Computed values

| Formula | Space group | System | Method | Result |
|---|---|---|---|---|
| As4 O1 S3 | P1 | - | HSE06+D3(BJ) | calculated Eg 0.95 eV |
| Br3 Cu2 Rb1 | Cmcm | neutral missing Cu atom (v_Cu), 24 atoms per supercell, pure elements as reference | SevenNet-l3i5 (machine-learned potential) | ΔEf -0.27 eV |